DFT results

| Formula | Space group | System | Theory | Remark | Result |
|---|---|---|---|---|---|
| Mo | Im-3m, #229 | neutral interstitial molybdenum (Mo_i), 32-atom supercell, referenced to the pure elements | r²SCAN+D3(BJ)-ATM | doubtful | defect formation energy 8.3 eV |
| AlCu | P4/mmm, #123 | neutral interstitial hydrogen atom (H_i), 32-atom supercell | r²SCAN | - | largest shift of a host atom 0.280 Å |
| W2MoS4Se2 | - | iron substituting for tungsten (FeW) (next to 6 S) in a sheet, with 16.7% iron | r²SCAN | - | ionization potential 5.1 eV |
| Pd2AuSn2 | P3m1, #156 | (11-20) face, 6.7 Å thick film | PBEsol | - | work function 4.5 eV |